Calculated properties

[rev-vdW-DF2] unmodified aluminum (111), ordered monolayer of the alkyne C10H18 (R-C≡CH → RCC* + ½ H2, R = octyl), 4.15 molecules per square nanometre, with 2 in the computational cell (remark: this kind of calculation missed its lab check): adlayer thickness from the outermost atom of the uncoated surface to that of the adsorbates, disregarding hydrogen = 9.6 Å
[rev-vdW-DF2] uncoated TiC(100) substrate, ordered monolayer of the thiol C12H26S (R-SH → RS* + ½ H2, R = dodecyl), 3.57 molecules per square nanometre, with 1 in the computational cell (remark: this kind of calculation missed its lab check): adlayer thickness from the outermost atom of the uncoated surface to that of the adsorbates, disregarding hydrogen = 10.9 Å
[rev-vdW-DF2] unmodified iridium (111), ordered monolayer of the phosphonic acid C11H23O3P (R-PO(OH)2 → RPO3H* + ½ H2, R = undec-10-enyl), 5.24 molecules per square nanometre, with 1 in the computational cell (remark: this kind of calculation missed its lab check): adlayer thickness from the outermost atom of the uncoated surface to that of the adsorbates, disregarding hydrogen = 16.2 Å
[rev-vdW-DF2] α-quartz SiO2(10-10) with 7.6 vicinal silanols per nm², ordered monolayer of the silanetriol C8H20O3Si (O-H* + R-Si(OH)3 → O-Si(OH)2R* + H2O, R = octyl), 3.82 molecules per square nanometre, with 1 in the computational cell (remark: this kind of calculation missed its lab check; the silanes aren't cross-linked): adlayer thickness from the outermost atom of the uncoated surface to that of the adsorbates, disregarding hydrogen = 8.8 Å
[rev-vdW-DF2] bare AlN(10-10), ordered monolayer of the carboxylic acid C12H24O2 (R-COOH → RCOO* + H*, R = undecyl, H* on a surface anion), 4.32 molecules per nm², 2 per cell (remark: this kind of calculation missed its lab check): adlayer thickness from the outermost atom of the uncoated surface to that of the adsorbates, disregarding hydrogen = 14.2 Å
[rev-vdW-DF2] bare monoclinic ZrO₂(001) substrate, ordered monolayer of the sulfonic acid C10H5F17O3S (R-SO3H → RSO3* + H*, R = 1H,1H,2H,2H-perfluorodecyl, H* on a surface anion), 2.48 molecules per square nanometre, with 2 in the computational cell (remark: this kind of calculation missed its lab check; includes a rearrangement of the surface): adlayer thickness from the outermost atom of the uncoated surface to that of the adsorbates, disregarding hydrogen = 11.4 Å
[rev-vdW-DF2] adsorbate-free wurtzite-structure ZnO(101̄0), ordered monolayer of the alcohol C18H38O (R-OH → RO* + H*, R = octadecyl, H* on a surface anion), 3.98 molecules per square nanometre, with 2 in the computational cell (remark: this kind of calculation missed its lab check; protons moved, so the layer isn't quite the equation's product): adlayer thickness from the outermost atom of the uncoated surface to that of the adsorbates, disregarding hydrogen = 17.1 Å
[rev-vdW-DF2] bare hex-La₂O₃(0001), ordered monolayer of the phosphonic acid C8H19O3P (R-PO(OH)2 → RPO3H* + H*, R = octyl, H* on a surface anion), 2.99 molecules per square nanometre, with 2 in the computational cell (remark: this kind of calculation missed its lab check; protons moved, so the layer isn't quite the equation's product; includes a rearrangement of the surface): adlayer thickness from the outermost atom of the uncoated surface to that of the adsorbates, disregarding hydrogen = 8.0 Å
[rev-vdW-DF2] bare rutile SnO2(110), ordered monolayer of the thiol C12H23F3S (R-SH → RS* + H*, R = 12,12,12-trifluorododecyl, H* on a surface anion), 4.66 molecules per nm², 2 per cell (remark: this kind of calculation missed its lab check; sensitive to the slab's thickness): adlayer thickness from the outermost atom of the uncoated surface to that of the adsorbates, disregarding hydrogen = 14.7 Å
[rev-vdW-DF2] clean β-Ga₂O₃ (010) surface, ordered monolayer of the thiol C6H6S (R-SH → RS* + H*, R = phenyl, H* on a surface anion), 2.91 molecules per square nanometre, with 2 in the computational cell (remark: this kind of calculation missed its lab check): adlayer thickness from the outermost atom of the uncoated surface to that of the adsorbates, disregarding hydrogen = 4.6 Å
[rev-vdW-DF2] uncoated NiAl(110) substrate, ordered monolayer of the thiol C12H26S (R-SH → RS* + ½ H2, R = dodecyl), 3.46 molecules per square nanometre, with 2 in the computational cell (remark: this kind of calculation missed its lab check): adlayer thickness from the outermost atom of the uncoated surface to that of the adsorbates, disregarding hydrogen = 10.7 Å
[rev-vdW-DF2] unmodified rhodium (111), ordered monolayer of the thiol C12H10S (R-SH → RS* + ½ H2, R = biphenyl-4-yl), 3.22 molecules per square nanometre, with 1 in the computational cell (remark: this kind of calculation missed its lab check): adlayer thickness from the outermost atom of the uncoated surface to that of the adsorbates, disregarding hydrogen = 7.9 Å